Computed values

Q: What does GGA-PBEsol give for intergranular diffusion of Nb along the Σ5 (310)[001] symmetrical tilt boundary in fcc Rh (remark: the same calculation in r2SCAN missed its lab check)?
A: The E_segr vs the solute in its ground-state site in bulk Rh (<0 = bound) is -0.22 eV.